Relaxed structures from a DFT study of atomic Cl adsorbed on Si-terminated NbSi2(10-12) precovered with 7.8 CH3 per nm²

They can include metastable forms and reference structures, such as a clean host or a free molecule. Learned potentials proposed many of the starting structures, and made any amorphous part.

A slab (C12ClH36Nb27Si60), relaxed in rev-vdW-DF2 with the first 45 atoms held:
136
Lattice="14.3393 0 0 -4.658 10.7008 0 0 0 25" pbc="T T F"
Si 10.837 1.617 6
Si 6.56 2.243 6.037
Si -0.275 5.184 6
Si 9.787 5.81 6.037
Si 2.952 8.751 6
Si -1.325 9.377 6.037
Si 13.782 0.504 6.487
Si 2.67 4.071 6.487
Si 5.897 7.638 6.487
Nb 8.364 0.541 6.881
Si 4.105 1.081 6.863
Nb 11.592 4.108 6.881
Si 7.332 4.648 6.863
Nb 0.479 7.674 6.881
Si 10.559 8.215 6.863
Nb 0.284 2.986 7.313
Nb 3.511 6.553 7.313
Nb 6.738 10.12 7.313
Nb 1.702 0.082 7.744
Nb 4.929 3.648 7.744
Nb 8.156 7.215 7.744
Si 9.119 3.031 7.763
Si -1.993 6.598 7.763
Si 1.234 10.165 7.763
Si 12.238 1.901 8.138
Si 1.126 5.468 8.138
Si 4.353 9.035 8.138
Si 6.803 2.023 8.588
Si 2.526 2.649 8.626
Si 10.03 5.59 8.588
Si 5.753 6.216 8.626
Si -1.082 9.157 8.588
Si 8.981 9.783 8.626
Si 9.748 0.911 9.076
Si -1.364 4.478 9.076
Si 1.863 8.045 9.076
Nb 4.331 0.947 9.47
Si 0.071 1.487 9.451
Nb 7.558 4.514 9.47
Si 3.298 5.054 9.451
Nb 10.785 8.081 9.47
Si 6.525 8.621 9.451
Nb 10.589 3.393 9.901
Nb -0.523 6.96 9.901
Nb 2.704 10.526 9.901
Nb 12.004 0.483 10.296
Si 5.066 3.437 10.338
Nb 4.133 7.642 10.281
Si -2.797 10.595 10.329
Nb 0.911 4.063 10.405
Si 8.348 7.02 10.351
Si 8.206 2.295 10.691
Si 11.416 5.849 10.678
Si 0.326 9.415 10.705
Si 1.748 6.664 11.09
Si 4.957 10.209 11.126
Si 5.954 5.982 11.188
Si 12.829 3.043 11.316
Si 9.209 9.543 11.27
Si 2.673 2.465 11.435
Si 8.901 4.905 11.724
Si 5.656 1.353 11.791
Si -2.216 8.51 11.783
Nb 0.248 1.277 12.002
Nb 3.567 5.013 11.955
Si -0.766 5.41 12.026
Nb 6.725 8.524 11.974
Si 10.37 1.907 12.139
Si 2.547 8.983 12.116
Nb 3.346 0.166 12.419
Nb 6.6 3.764 12.4
Nb 9.793 7.279 12.574
Nb 7.945 0.782 12.749
Nb 11.125 4.501 12.839
Si 4.449 7.559 12.84
Nb 0.188 7.895 12.818
Si 12.023 0.316 12.933
Si 1.293 4.975 13.225
Si 7.31 6.291 13.162
Si 4.237 2.863 13.316
Si -2.099 6.766 13.452
Si -3.579 10.029 13.489
Si 1.033 10.262 13.528
Si 8.906 3.003 13.701
Si 5.219 9.929 13.751
Si 2.448 6.992 13.959
H -1.547 4.078 14.223
Si 13.489 1.668 14.34
H 8.94 8.153 14.265
H 11.349 2.948 14.533
H 6.362 4.222 14.545
H 3.339 0.41 14.608
C 9.65 8.947 14.635
C 6.613 5.323 14.671
C 12.401 3.194 14.778
Cl 9.937 5.789 14.799
H 7.685 0.705 14.866
H 0.983 3.162 14.904
C -2.255 10.546 14.856
C 6.676 0.203 15.04
C 1.004 4.26 14.982
H 5.668 5.78 14.999
H -0.295 7.966 14.969
H 8.874 9.646 14.984
C -1.199 7.279 15.053
C 4.008 2.796 15.224
H 1.83 0.573 15.447
H 2.992 2.501 15.511
H 0.088 4.599 15.479
H 7.357 5.333 15.48
H 10.187 8.535 15.5
H -1.922 9.729 15.504
H 6.12 0.928 15.645
C 9.049 2.851 15.624
H 4.194 3.806 15.622
H 1.862 4.535 15.607
H -0.846 6.384 15.581
C 5.539 9.606 15.62
H 4.708 2.107 15.714
H -1.885 7.828 15.71
H 2.274 10.035 15.664
H 9.558 1.899 15.847
H 12.41 3.484 15.841
C 2.775 6.95 15.845
H 6.153 8.704 15.767
H 6.082 10.465 16.043
H 8.036 2.791 16.053
H 9.589 3.664 16.123
H 3.506 6.175 16.122
C 13.681 1.069 16.165
H 3.185 7.919 16.163
H 4.603 9.494 16.187
H -0.044 0.188 16.371
H 1.845 6.77 16.405
H 12.685 0.906 16.61
H -0.209 1.921 16.704

A slab (C12ClH36Nb27Si60), relaxed in rev-vdW-DF2 with the first 45 atoms held:
136
Lattice="14.3393 0 0 -4.658 10.7008 0 0 0 25" pbc="T T F"
Si 10.837 1.617 6
Si 6.56 2.243 6.037
Si -0.275 5.184 6
Si 9.787 5.81 6.037
Si 2.952 8.751 6
Si -1.325 9.377 6.037
Si 13.782 0.504 6.487
Si 2.67 4.071 6.487
Si 5.897 7.638 6.487
Nb 8.364 0.541 6.881
Si 4.105 1.081 6.863
Nb 11.592 4.108 6.881
Si 7.332 4.648 6.863
Nb 0.479 7.674 6.881
Si 10.559 8.215 6.863
Nb 0.284 2.986 7.313
Nb 3.511 6.553 7.313
Nb 6.738 10.12 7.313
Nb 1.702 0.082 7.744
Nb 4.929 3.648 7.744
Nb 8.156 7.215 7.744
Si 9.119 3.031 7.763
Si -1.993 6.598 7.763
Si 1.234 10.165 7.763
Si 12.238 1.901 8.138
Si 1.126 5.468 8.138
Si 4.353 9.035 8.138
Si 6.803 2.023 8.588
Si 2.526 2.649 8.626
Si 10.03 5.59 8.588
Si 5.753 6.216 8.626
Si -1.082 9.157 8.588
Si 8.981 9.783 8.626
Si 9.748 0.911 9.076
Si -1.364 4.478 9.076
Si 1.863 8.045 9.076
Nb 4.331 0.947 9.47
Si 0.071 1.487 9.451
Nb 7.558 4.514 9.47
Si 3.298 5.054 9.451
Nb 10.785 8.081 9.47
Si 6.525 8.621 9.451
Nb 10.589 3.393 9.901
Nb -0.523 6.96 9.901
Nb 2.704 10.526 9.901
Nb 12.002 0.485 10.278
Si 5.065 3.447 10.324
Si 8.328 7.008 10.306
Nb 4.128 7.643 10.279
Si -2.793 10.577 10.335
Nb 0.915 4.078 10.415
Si 8.206 2.297 10.674
Si 11.44 5.87 10.678
Si 0.336 9.403 10.729
Si 1.736 6.683 11.121
Si 4.956 10.201 11.119
Si 5.969 6.005 11.205
Si 12.857 3.05 11.268
Si 9.195 9.566 11.27
Si 2.678 2.466 11.438
Si 5.677 1.369 11.758
Si 8.921 4.902 11.759
Si -2.156 8.471 11.856
Nb 0.266 1.278 12.008
Nb 3.577 5.014 11.953
Nb 6.753 8.533 11.963
Si 10.374 1.877 12.111
Si -0.769 5.512 12.113
Si 2.582 8.977 12.206
Nb 3.356 0.172 12.417
Nb 6.586 3.787 12.377
Nb 9.829 7.301 12.383
Nb 7.97 0.81 12.752
Nb 11.164 4.433 12.768
Si 4.516 7.546 12.822
Si 12.044 0.302 12.907
Nb 0.232 7.915 12.949
Si 1.295 4.97 13.243
Si 7.426 6.317 13.155
Si 4.236 2.861 13.317
Si -3.621 9.933 13.443
Si 1.039 10.364 13.509
Si 8.904 3.079 13.598
Si -2.238 6.687 13.677
Si 5.221 9.931 13.731
Si 2.578 6.895 13.962
H -1.495 4.008 14.166
Si 13.517 1.601 14.341
H 9.431 7.683 14.4
H 11.393 2.878 14.455
H 6.365 4.282 14.53
H 3.301 0.309 14.598
C 9.653 8.785 14.594
C 12.43 3.143 14.735
C 6.71 5.357 14.659
H 8.649 9.215 14.716
C -2.264 10.382 14.795
H 7.734 0.738 14.855
C 6.673 0.338 15.009
H 0.761 3.261 15.014
C 0.941 4.345 15.021
H 5.812 5.884 15.011
C 3.895 2.714 15.202
H -1.867 9.511 15.331
H 2.827 2.534 15.379
H 1.802 0.319 15.469
H 6.158 1.146 15.54
C 9.172 3.35 15.493
H 0.091 4.868 15.477
H 7.455 5.313 15.465
Cl 0.227 8.146 15.472
H 1.827 4.531 15.637
C -2.405 6.588 15.591
H 10.161 8.726 15.566
C 5.494 9.657 15.612
H 4.449 1.905 15.694
H 4.167 3.665 15.687
H 2.161 10.185 15.688
H 12.42 3.453 15.791
H 9.62 4.315 15.778
H 10.967 6.119 15.83
C 3.073 6.753 15.798
H 6.113 8.769 15.814
H 9.825 2.547 15.867
H 3.821 5.953 15.916
H 8.2 3.253 16.001
H -1.595 5.976 16.011
H 6.011 10.541 16.018
C 13.637 0.932 16.134
H -2.348 7.566 16.084
H 3.531 7.697 16.128
H 4.538 9.557 16.147
H 9.465 10.663 16.274
H 2.211 6.553 16.444
H 12.63 0.878 16.579
H -0.138 1.681 16.716

A slab (C12ClH36Nb27Si60), relaxed in rev-vdW-DF2 with the first 45 atoms held:
136
Lattice="14.3393 0 0 -4.658 10.7008 0 0 0 25" pbc="T T F"
Si 10.837 1.617 6
Si 6.56 2.243 6.037
Si -0.275 5.184 6
Si 9.787 5.81 6.037
Si 2.952 8.751 6
Si -1.325 9.377 6.037
Si 13.782 0.504 6.487
Si 2.67 4.071 6.487
Si 5.897 7.638 6.487
Nb 8.364 0.541 6.881
Si 4.105 1.081 6.863
Nb 11.592 4.108 6.881
Si 7.332 4.648 6.863
Nb 0.479 7.674 6.881
Si 10.559 8.215 6.863
Nb 0.284 2.986 7.313
Nb 3.511 6.553 7.313
Nb 6.738 10.12 7.313
Nb 1.702 0.082 7.744
Nb 4.929 3.648 7.744
Nb 8.156 7.215 7.744
Si 9.119 3.031 7.763
Si -1.993 6.598 7.763
Si 1.234 10.165 7.763
Si 12.238 1.901 8.138
Si 1.126 5.468 8.138
Si 4.353 9.035 8.138
Si 6.803 2.023 8.588
Si 2.526 2.649 8.626
Si 10.03 5.59 8.588
Si 5.753 6.216 8.626
Si -1.082 9.157 8.588
Si 8.981 9.783 8.626
Si 9.748 0.911 9.076
Si -1.364 4.478 9.076
Si 1.863 8.045 9.076
Nb 4.331 0.947 9.47
Si 0.071 1.487 9.451
Nb 7.558 4.514 9.47
Si 3.298 5.054 9.451
Nb 10.785 8.081 9.47
Si 6.525 8.621 9.451
Nb 10.589 3.393 9.901
Nb -0.523 6.96 9.901
Nb 2.704 10.526 9.901
Nb 12.011 0.489 10.306
Si 5.062 3.43 10.345
Nb 4.135 7.645 10.28
Si -2.778 10.599 10.343
Nb 0.914 4.061 10.407
Si 8.347 7.013 10.352
Si 8.199 2.295 10.692
Si 11.416 5.846 10.679
Si 0.326 9.421 10.707
Si 1.75 6.668 11.091
Si 4.955 10.213 11.129
Si 5.955 5.986 11.193
Si 9.184 9.523 11.242
Si 12.819 3.061 11.321
Si 2.677 2.454 11.461
Si 8.905 4.899 11.724
Si 5.618 1.354 11.839
Si -2.178 8.482 11.756
Nb 0.228 1.309 11.981
Nb 3.565 5.015 11.952
Si -0.768 5.409 12.034
Nb 6.723 8.531 11.975
Si 10.364 1.911 12.144
Si 2.546 8.989 12.118
Nb 6.601 3.769 12.399
Nb 3.305 0.145 12.547
Nb 9.795 7.277 12.578
Nb 7.939 0.785 12.747
Nb 11.124 4.502 12.844
Si 4.451 7.562 12.838
Nb 0.188 7.892 12.816
Si 12.029 0.333 12.947
Si 1.296 4.958 13.228
Si 7.321 6.306 13.166
Si -3.722 9.886 13.193
Si 4.24 2.895 13.353
Si -2.099 6.771 13.464
Si 1.026 10.252 13.54
Si 8.899 2.999 13.706
Si 5.222 9.943 13.756
Si 2.448 6.989 13.952
Si 13.526 1.703 14.33
H -1.573 4.098 14.285
H 9.099 8.092 14.42
H 11.348 2.929 14.528
H 6.384 4.245 14.549
C 9.749 8.984 14.643
C 6.631 5.344 14.675
C 12.39 3.184 14.801
Cl 9.945 5.776 14.812
C 2.982 0.114 14.888
H 7.64 0.733 14.878
H 1.073 3.155 14.937
H -0.255 7.976 14.937
C 1.025 4.253 14.992
H 5.688 5.802 15.006
C -1.189 7.329 15.043
H 8.969 9.668 15.005
C 6.649 0.201 15.052
H 2.238 0.891 15.121
C 4.13 2.997 15.267
H -2.054 9.88 15.325
H 3.891 0.356 15.456
H 4.175 4.064 15.529
H 0.087 4.55 15.474
H 7.376 5.354 15.484
H 10.407 8.695 15.473
H 6.059 0.913 15.642
C 9.041 2.846 15.629
H 1.858 4.586 15.622
H -0.873 6.449 15.62
C 5.546 9.621 15.624
H 3.21 2.575 15.685
H -1.842 7.954 15.667
H 2.266 10.047 15.688
H 4.983 2.502 15.752
C 2.773 6.981 15.838
H 6.138 8.704 15.772
H 9.544 1.891 15.851
H 12.373 3.438 15.873
H 6.117 10.47 16.035
C 13.868 1.075 16.116
H 8.028 2.793 16.057
H 9.586 3.655 16.129
H 3.511 6.22 16.135
H 3.174 7.961 16.134
H 0.353 0.362 16.222
H 4.613 9.539 16.201
H 1.843 6.807 16.401
H 12.964 0.647 16.582
H -0.208 1.974 16.697

A slab (C12ClH36Nb27Si60), relaxed in rev-vdW-DF2 with the first 45 atoms held:
136
Lattice="14.3393 0 0 -4.658 10.7008 0 0 0 25" pbc="T T F"
Si 10.837 1.617 6
Si 6.56 2.243 6.037
Si -0.275 5.184 6
Si 9.787 5.81 6.037
Si 2.952 8.751 6
Si -1.325 9.377 6.037
Si 13.782 0.504 6.487
Si 2.67 4.071 6.487
Si 5.897 7.638 6.487
Nb 8.364 0.541 6.881
Si 4.105 1.081 6.863
Nb 11.592 4.108 6.881
Si 7.332 4.648 6.863
Nb 0.479 7.674 6.881
Si 10.559 8.215 6.863
Nb 0.284 2.986 7.313
Nb 3.511 6.553 7.313
Nb 6.738 10.12 7.313
Nb 1.702 0.082 7.744
Nb 4.929 3.648 7.744
Nb 8.156 7.215 7.744
Si 9.119 3.031 7.763
Si -1.993 6.598 7.763
Si 1.234 10.165 7.763
Si 12.238 1.901 8.138
Si 1.126 5.468 8.138
Si 4.353 9.035 8.138
Si 6.803 2.023 8.588
Si 2.526 2.649 8.626
Si 10.03 5.59 8.588
Si 5.753 6.216 8.626
Si -1.082 9.157 8.588
Si 8.981 9.783 8.626
Si 9.748 0.911 9.076
Si -1.364 4.478 9.076
Si 1.863 8.045 9.076
Nb 4.331 0.947 9.47
Si 0.071 1.487 9.451
Nb 7.558 4.514 9.47
Si 3.298 5.054 9.451
Nb 10.785 8.081 9.47
Si 6.525 8.621 9.451
Nb 10.589 3.393 9.901
Nb -0.523 6.96 9.901
Nb 2.704 10.526 9.901
Nb 12.002 0.484 10.278
Si 5.065 3.447 10.324
Si 8.328 7.007 10.306
Nb 4.128 7.643 10.279
Si -2.794 10.577 10.336
Nb 0.915 4.078 10.415
Si 8.206 2.297 10.674
Si 11.439 5.87 10.678
Si 0.336 9.403 10.729
Si 1.736 6.683 11.121
Si 4.957 10.201 11.119
Si 5.968 6.004 11.204
Si 12.857 3.051 11.269
Si 9.195 9.566 11.27
Si 2.677 2.466 11.438
Si 5.677 1.368 11.757
Si 8.92 4.902 11.76
Si -2.156 8.472 11.856
Nb 0.264 1.278 12.008
Nb 3.577 5.014 11.953
Nb 6.753 8.532 11.963
Si 10.373 1.876 12.111
Si -0.769 5.512 12.113
Si 2.582 8.978 12.207
Nb 3.355 0.173 12.418
Nb 6.586 3.787 12.377
Nb 9.829 7.301 12.384
Nb 7.97 0.81 12.751
Nb 11.164 4.433 12.768
Si 4.515 7.546 12.823
Si 12.042 0.302 12.908
Nb 0.231 7.916 12.949
Si 1.295 4.97 13.243
Si 7.424 6.315 13.157
Si 4.234 2.861 13.317
Si -3.622 9.932 13.443
Si 1.038 10.365 13.51
Si 8.905 3.078 13.6
Si -2.238 6.687 13.678
Si 5.219 9.928 13.731
Si 2.578 6.896 13.963
H -1.495 4.009 14.169
Si 13.517 1.602 14.341
H 9.43 7.682 14.402
H 11.393 2.879 14.456
H 6.368 4.269 14.521
H 3.303 0.302 14.599
C 9.651 8.785 14.595
C 12.43 3.144 14.736
C 6.709 5.346 14.656
H 8.645 9.213 14.716
C -2.265 10.378 14.796
H 7.733 0.738 14.856
C 6.672 0.338 15.011
H 0.756 3.263 15.016
C 0.94 4.346 15.022
H 5.807 5.867 15.008
C 3.891 2.715 15.202
H -1.87 9.506 15.33
H 2.824 2.528 15.378
H 1.804 0.317 15.471
H 6.157 1.146 15.542
C 9.167 3.337 15.498
H 0.091 4.872 15.477
H 7.452 5.298 15.464
Cl 0.226 8.145 15.472
H 1.827 4.53 15.637
C -2.406 6.587 15.592
H 10.159 8.727 15.567
C 5.496 9.655 15.611
H 4.449 1.91 15.696
H 4.156 3.669 15.685
H 2.16 10.185 15.689
H 12.419 3.452 15.793
H 9.61 4.301 15.792
H 10.967 6.114 15.83
C 3.066 6.767 15.801
H 6.117 8.768 15.812
H 9.824 2.533 15.866
H 3.845 5.999 15.926
H 8.195 3.229 16.004
H -1.595 5.979 16.014
H 6.013 10.54 16.017
C 13.636 0.933 16.134
H -2.353 7.565 16.084
H 3.479 7.728 16.138
H 4.542 9.552 16.149
H 9.462 10.663 16.273
H 2.206 6.532 16.44
H 12.631 0.883 16.582
H -0.134 1.68 16.715

A slab (C12H36Nb27Si60), relaxed in rev-vdW-DF2 with the first 45 atoms held:
135
Lattice="14.3393 0 0 -4.658 10.7008 0 0 0 25" pbc="T T F"
Si 10.837 1.617 6
Si 6.56 2.243 6.037
Si -0.275 5.184 6
Si 9.787 5.81 6.037
Si 2.952 8.751 6
Si -1.325 9.377 6.037
Si 13.782 0.504 6.487
Si 2.67 4.071 6.487
Si 5.897 7.638 6.487
Nb 8.364 0.541 6.881
Si 4.105 1.081 6.863
Nb 11.592 4.108 6.881
Si 7.332 4.648 6.863
Nb 0.479 7.674 6.881
Si 10.559 8.215 6.863
Nb 0.284 2.986 7.313
Nb 3.511 6.553 7.313
Nb 6.738 10.12 7.313
Nb 1.702 0.082 7.744
Nb 4.929 3.648 7.744
Nb 8.156 7.215 7.744
Si 9.119 3.031 7.763
Si -1.993 6.598 7.763
Si 1.234 10.165 7.763
Si 12.238 1.901 8.138
Si 1.126 5.468 8.138
Si 4.353 9.035 8.138
Si 6.803 2.023 8.588
Si 2.526 2.649 8.626
Si 10.03 5.59 8.588
Si 5.753 6.216 8.626
Si -1.082 9.157 8.588
Si 8.981 9.783 8.626
Si 9.748 0.911 9.076
Si -1.364 4.478 9.076
Si 1.863 8.045 9.076
Nb 4.331 0.947 9.47
Si 0.071 1.487 9.451
Nb 7.558 4.514 9.47
Si 3.298 5.054 9.451
Nb 10.785 8.081 9.47
Si 6.525 8.621 9.451
Nb 10.589 3.393 9.901
Nb -0.523 6.96 9.901
Nb 2.704 10.526 9.901
Nb 12.002 0.48 10.283
Si 5.063 3.443 10.329
Si 8.326 7.007 10.32
Nb 4.131 7.641 10.283
Si -2.797 10.589 10.331
Nb 0.911 4.069 10.403
Si 8.2 2.293 10.686
Si 11.425 5.867 10.673
Si 0.33 9.411 10.712
Si 1.746 6.668 11.097
Si 4.952 10.207 11.129
Si 5.967 6.009 11.219
Si 12.847 3.035 11.278
Si 9.186 9.558 11.283
Si 2.667 2.471 11.447
Si 5.661 1.358 11.797
Si 8.916 4.902 11.787
Si -2.19 8.485 11.788
Nb 0.257 1.269 12.007
Nb 3.571 5.022 11.958
Si -0.771 5.443 12.04
Nb 6.735 8.528 11.972
Si 10.384 1.891 12.129
Si 2.545 8.992 12.12
Nb 3.349 0.167 12.413
Nb 6.579 3.786 12.382
Nb 9.821 7.309 12.428
Nb 7.957 0.799 12.774
Nb 11.172 4.433 12.792
Si 4.449 7.579 12.846
Nb 0.178 7.88 12.837
Si 12.042 0.3 12.915
Si 1.286 4.999 13.226
Si 7.414 6.323 13.178
Si 4.234 2.87 13.316
Si -2.196 6.701 13.531
Si -3.596 9.952 13.453
Si 1.032 10.266 13.537
Si 8.878 3.077 13.604
Si 5.234 9.948 13.757
Si 2.459 6.994 13.97
H -1.493 4.012 14.178
Si 13.521 1.607 14.342
H 9.441 7.707 14.441
H 11.399 2.873 14.452
H 6.353 4.289 14.543
H 3.276 0.479 14.579
C 9.721 8.794 14.639
C 12.432 3.146 14.744
C 6.66 5.374 14.672
H 8.739 9.255 14.823
C -2.256 10.52 14.813
H 7.68 0.774 14.879
H 0.957 3.174 14.893
C 6.686 0.227 15.041
C 0.991 4.272 14.98
H 5.734 5.884 14.978
H -0.293 7.955 14.956
C -1.2 7.271 15.07
C 3.993 2.792 15.223
H 1.765 0.48 15.418
H -1.847 9.725 15.444
H 2.968 2.516 15.499
C 9.191 3.451 15.474
H 0.077 4.617 15.477
H 7.374 5.359 15.506
H 4.197 3.795 15.631
H 1.85 4.535 15.608
H -0.83 6.388 15.607
H 10.275 8.707 15.586
C 5.55 9.652 15.63
H 6.107 0.931 15.65
H 4.673 2.083 15.713
H 9.653 4.43 15.688
H -1.855 7.84 15.744
H 2.312 10.063 15.66
H 12.41 3.452 15.801
H 6.213 8.79 15.802
H 9.843 2.665 15.883
C 2.801 6.94 15.854
H 8.229 3.396 16.007
H 6.032 10.551 16.047
C 13.651 0.954 16.145
H 3.511 6.142 16.12
H 3.244 7.896 16.172
H 4.611 9.494 16.182
H 9.498 10.697 16.301
H 1.871 6.787 16.422
H 12.645 0.888 16.589
H -0.139 1.724 16.715
